gas-phase NCO⁺ formation via e⁻ + Al(NCO)2 → Al(NCO) + NCO⁺ + 2e⁻ by B2GP-PLYP-D3(BJ)//ωB97X-D3(BJ) (remark: not checked against measurements) → thermochemical threshold at 0 K 15.08 eV
adsorbate-free (100) surface of Si0.5Ge0.5 with p(2×2)-ordered tilted dimers, Cl atom (bonded to Si of the surface) of reacted MoO2Cl2 (split into ClMoO2 (on Ge and Si) and Cl (on Si)), adsorption density 0.82 nm⁻² by r2SCAN+rVV10 (remark: one random arrangement of the alloy; other products may be lower) → Cl–Si(surf) bond length 2.10 angstrom, vertical distance above the highest heavy atom of the adsorbate-free surface 1.3 angstrom
the gas-phase ion-pair formation e⁻ + TeI4 → TeI3⁺ + I⁻ + e⁻ by CCSD(T)//ωB97X-D3(BJ) (remark: not checked against measurements) → thermochemical threshold at 0 K 5.26 eV
the gas-phase dissociative ionization e⁻ + Fe(CO)3(CNMe) → Fe(CO)2(CNMe) + CO⁺ + 2 e⁻, CNMe: methyl isocyanide by PBE0-D3(BJ)//ωB97X-D3(BJ) (remark: not checked against measurements; the double hybrid and the other functionals disagree; a ground state's spin is unsure) → thermochemical threshold at 0 K 15.42 eV